{"compound": "GaNb3N", "space_group": "Cmcm", "method": "r²SCAN", "nearest neighbours (Nb–N) [Å]": 2.14, "nearest neighbours (Nb–Ga) [Å]": 2.66}
{"compound": "Y6Pd2C", "space_group": "P21/c", "method": "r²SCAN", "nearest neighbours (Y–C) [Å]": 2.44, "nearest neighbours (Y–Pd) [Å]": 2.85}
{"compound": "C14H10Ag2N2O9", "space_group": "C2/c", "method": "r2SCAN+rVV10", "nearest neighbours (O–H) [Å]": 0.97, "nearest neighbours (C–H) [Å]": 1.08, "nearest neighbours (O–N) [Å]": 1.23, "nearest neighbours (C–O) [Å]": 1.25, "nearest neighbours (C–C) [Å]": 1.39, "nearest neighbours (Ag–O) [Å]": 2.11}
{"compound": "VNaRb2S4", "space_group": "Fddd", "method": "r2SCAN+rVV10", "nearest neighbours (V–S) [Å]": 2.16, "nearest neighbours (Na–S) [Å]": 2.69, "nearest neighbours (Rb–S) [Å]": 3.33}
{"compound": "Li2MnNpCl8", "space_group": "P2/m", "method": "r2SCAN+U+rVV10", "nearest neighbours (Li–Cl) [Å]": 2.42, "nearest neighbours (Mn–Cl) [Å]": 2.45, "nearest neighbours (Np–Cl) [Å]": 2.58}
{"compound": "RhNiSc6", "space_group": "I4/mmm", "method": "r²SCAN", "nearest neighbours (Sc–Ni) [Å]": 2.77, "nearest neighbours (Sc–Rh) [Å]": 2.77, "nearest neighbours (Sc–Sc) [Å]": 3.05}
{"compound": "IrAs3O9", "space_group": "P-1", "method": "r²SCAN", "nearest neighbours (As–O) [Å]": 1.66, "nearest neighbours (Ir–O) [Å]": 2.03}
{"compound": "HgCrBr3", "space_group": "R-3", "method": "r2SCAN+U+rVV10", "nearest neighbours (Cr–Br) [Å]": 2.51, "nearest neighbours (Hg–Hg) [Å]": 3.64}